First-principles data

Crystal; Symmetry; Case; Method; Volume [Å³/atom]
RuPbTeO₆; P312; -1% biaxial strain in the (0001) plane; DFT-r2SCAN; 14.1